Calculated properties

When anatase TiO2 in I41/amd is calculated with DFT-LDA (remark: doubtful: it includes the strain energy of another functional's geometry), the ΔE (vs. Pbcn phase) is -2.07 meV/atom.